[r2SCAN meta-GGA] Ta3W (P4/mmm): number of 5d electrons per tantalum atom in filled states = 4.0, occupied Ta 5d band centre relative to EF = -1.88 eV, number of 5d electrons per tungsten atom in filled states = 5.0, occupied W 5d band centre relative to EF = -1.95 eV
[r2SCAN meta-GGA] chalcopyrite As2BeSn: number of 5s electrons per tin atom in filled states = 1.3, mean energy of the filled tin 5s states measured from the valence band edge = -7.82 eV, number of 5p electrons per tin atom in filled states = 2.2, number of 4s electrons per arsenic atom in filled states = 1.4, mean energy of the filled arsenic 4s states measured from the valence band edge = -11.02 eV, number of 4p electrons per arsenic atom in filled states = 3.6
[r2SCAN meta-GGA] Ca3Ga (P42/n): number of 4s electrons per gallium atom in filled states = 1.7, occupied Ga 4s band centre relative to EF = -5.77 eV, number of 4p electrons per gallium atom in filled states = 3.7, occupied Ga 4p band centre relative to EF = -1.15 eV
[r2SCAN meta-GGA] F6Hg3Se2Zr (P-3m1): number of 2p electrons per fluorine atom in filled states = 5.6, mean energy of the filled fluorine 2p states measured from the valence band edge = -2.39 eV